Q: What does r2SCAN give for SrPt2O4 (P-1)?
A: The states at the Fermi level is 0.20 per eV per atom.

Q: What does r2SCAN give for TiNiIr (P63/mmc)?
A: The plasma frequency is 4.13 eV, the rms Fermi velocity is 3.65 ×10⁵ m/s, the resistivity times mean free path is 11.7 ×10⁻¹⁶ Ω m², the lowest plasma frequency is 3.91 eV, the highest plasma frequency is 4.54 eV and the resistivity times mean free path along best axis is 9.90 ×10⁻¹⁶ Ω m².

Task: estimate the r2SCAN result for AcIrAsO (P4/nmm).
Answer: unscreened plasma energy of free electrons 3.14 eV, least unscreened plasma energy over polarisations 0.76 eV, lowest plasmon 14.68 eV, interband onset 0.33 eV, sunlight absorbed by an opaque piece 66 % and daylight through a 10 nm film 48 %

Q: What does r2SCAN give for SmOs4B4 (P42/n)?
A: The plasma frequency is 2.05 eV, the rms Fermi velocity is 1.62 ×10⁵ m/s, the resistivity times mean free path is 20.7 ×10⁻¹⁶ Ω m², the lowest plasma frequency is 2.00 eV, the highest plasma frequency is 2.08 eV and the resistivity times mean free path along best axis is 20.7 ×10⁻¹⁶ Ω m².

Task: estimate the r2SCAN result for Ca3SiH2 (Cmcm).
Answer: calculated least direct gap 0.59 eV

Q: What does r²SCAN+rVV10 give for C10H8IN3NiO (C2/m)?
A: The field gradient Vzz (Ni) is 7.74 ×10²¹ V/m², the field gradient's asymmetry (Ni) is 0.34, the quadrupole coupling size (Ni) is 30.3 MHz, the highest NQR line (Ni) is 15.5 MHz, the field gradient Vzz (O) is 8.23 ×10²¹ V/m² and the field gradient's asymmetry (O) is 0.36.

Task: estimate the HSE06 result for double perovskite LiSr2ReO6 (Fm-3m).
Answer: calculated band gap 3.07 eV

Task: estimate the r²SCAN+rVV10 result for Rb3UNp2Se6 (C2/m).
Answer: electron mass (at 3° from a) 0.28 m_e, electron mass (along b) 0.42 m_e and electron mass (at 3° from the normal to the ab plane) 0.75 m_e